1. Ru2LaGe2 (space group No. 139), (0 0 1) surface: r²SCAN E_surf 1.15 J/m^2
2. α-tin monoxide (space group No. 129): r²SCAN crystallographic density Dx 6.25 g/cm3, decomposition energy (negative if stable) 41 meV/atom, atomisation energy per atom 4.41 eV per atom [observed: density = 6.446 g/cm³ (tetragonal), cohesive energy = 837.1 kJ/mol (standard enthalpy of atomisation at 298 K)]
3. Mo2Be2Mg2CaN6 (space group No. 164): HSE06 computed band-gap energy 1.00 eV
4. Tl4In3AlS8 (space group Cc), carriers: holes: HSE06 with spin-orbit coupling where it matters, averaged at 300 K, over all directions ⟨mh*⟩ (HSE06) 0.49 m_e